Calculated properties

r²SCAN predicts that the (111) surface of orthorhombic HfZr<sub>3</sub>Ga<sub>2</sub> intermetallic (Fmm2, No. 42) (outermost layer Hf, subsurface Ga) has a vacuum work function of 3.72 eV.